DFT results

When free-standing 2H-MoTe2 monolayer with an adsorbed F atom is calculated with r2SCAN+rVV10 (remark: such values missed their lab check), the transition level above valence band (+1/0) is 0.28 eV, the transition level below conduction band (+1/0) is 0.89 eV, the transition level relative to the vacuum level (+1/0) is -4.79 eV, the transition level above valence band (0/-1) is 0.48 eV, the transition level below conduction band (0/-1) is 0.70 eV and the transition level relative to the vacuum level (0/-1) is -4.60 eV.